Calculated properties

crystal, space group, system, theory, remark, result, expt.
WTi₃Si₃Ge, Pm, -, DFT-r2SCAN, -, electronic density of states near the Fermi level (within about 0.4 eV) 0.510 states/eV per atom, -
HfMoN₂, P3, "neutral Mo_Hf (6-fold site), 36-atom cell", DFT-PBEsol, -, electronic density of states near the Fermi level (within about 0.4 eV) 0.304 states/eV per atom, -
Pd₃Cu, I4/mmm, -, DFT (LDA), doubtful, electronic density of states near the Fermi level (within about 0.4 eV) 1.026 states/eV per atom, -
Ti3IrSi4, Pm, -, optB86b-vdW, -, electronic density of states near the Fermi level (within about 0.4 eV) 0.571 states/eV per atom, -
Re₇B₃, P6₃mc, -, DFT-r2SCAN, -, electronic density of states near the Fermi level (within about 0.4 eV) 0.488 states/eV per atom, -
PtSeTe, P3m1, "neutral Se vacancy, 27-atom cell", DFT-PBEsol, doubtful: it relaxed to a cell whose proportions differ from the given one's by over 8%, electronic density of states near the Fermi level (within about 0.4 eV) 0.361 states/eV per atom, -
Sn₂Si₆Ge₃C₅, Imm2, -, DFT-PBE, -, electronic density of states near the Fermi level (within about 0.4 eV) 0.141 states/eV per atom; ΔE_mix vs. Amm2 SnSi₃Ge₄ and Amm2 SnSi₃C₄ 404.3 meV atom⁻¹, -
MoPt₂Si₃, Pmc2₁, "Au_Pt (5-fold site), 1 in 8", DFT-PBEsol, -, electronic density of states near the Fermi level (within about 0.4 eV) 0.244 states/eV per atom, -
TiMo3S8, P-6m2, "neutral S interstitial, 36-atom cell", LAK, -, electronic density of states near the Fermi level (within about 0.4 eV) 0.136 states/eV per atom, -
Ga₄As₃Bi, Pmm2, "Si_As (site 1 of 2), 16.7% Si", DFT-r2SCAN, -, electronic density of states near the Fermi level (within about 0.4 eV) 0.141 states/eV per atom, -
Ca₂Pb₃Sn₃, P4̄m2, -, RPBE, -, electronic density of states near the Fermi level (within about 0.4 eV) 0.461 states/eV per atom, -
NiAs-type NiSb (112̄0) surface, -, 3.9 Å film, r2SCAN+rVV10, -, electronic density of states near the Fermi level (within about 0.4 eV) 0.480 states/eV per atom, -
2H-Au, -, "Ni_Au, 1 in 36", DFT-PBEsol, -, electronic density of states near the Fermi level (within about 0.4 eV) 0.393 states/eV per atom, -
Mg₂Pt₂TiMnO₈, C2/m, -, DFT-PBEsol, -, electronic density of states near the Fermi level (within about 0.4 eV) 0.190 states/eV per atom; spin polarization near the Fermi level 7.46 %; maximum local spin moment 3.455 μB, -
Li₂CuO₂, C2/m, "Ag_Cu, 1 in 5", DFT (LDA), doubtful, electronic density of states near the Fermi level (within about 0.4 eV) 0.434 states/eV per atom, -
La₂H₅, I4₁/amd, "neutral V_H (12-fold site), 28-atom cell", DFT-PBEsol, "doubtful: the average over energy may be far from the value at the Fermi level itself, and can even change the other way", electronic density of states near the Fermi level (within about 0.4 eV) 0.197 states/eV per atom, -
Hf₂CSn MAX phase, -, "neutral Oᵢ, 32-atom cell", DFT-PBE, -, electronic density of states near the Fermi level (within about 0.4 eV) 0.351 states/eV per atom, -
SnCdSeTe, R3m, "Sb substituting for Sn, 1 in 7", r2SCAN+SOC, -, electronic density of states near the Fermi level (within about 0.4 eV) 0.165 states/eV per atom, -
ordered Ta₀.₅Nb₁.₅VN₃, P3m1, "W_Nb (site 2 of 3), 11.1% W", DFT-PBE, -, electronic density of states near the Fermi level (within about 0.4 eV) 0.146 states/eV per atom, -
TiFeO3, R32, -, DFT-r2SCAN, -, electronic density of states near the Fermi level (within about 0.4 eV) 0.353 states/eV per atom; spin polarization near the Fermi level -98.31 %; maximum local spin moment 3.741 μB, "TiFeO3 (R-3): ordered moment = 4 μB (for Fe, approximate, neutron diffraction)"
Mo3ReS7Te, P3m1, "neutral F interstitial, 36-atom cell", optB88-vdW, -, electronic density of states near the Fermi level (within about 0.4 eV) 0.136 states/eV per atom, -
MoSiC₂, P4̄m2, "neutral Si_C, 32-atom cell", DFT-PBEsol, -, electronic density of states near the Fermi level (within about 0.4 eV) 0.460 states/eV per atom, -
Nb2WCN2, P3m1, "Se substituting for C, 1 in 4", DFT-PBEsol, -, electronic density of states near the Fermi level (within about 0.4 eV) 0.198 states/eV per atom, -
Ge, P6₃/mmc, "Zn_Ge (site 1 of 2), 1 in 36", DFT (LDA), -, electronic density of states near the Fermi level (within about 0.4 eV) 0.462 states/eV per atom, -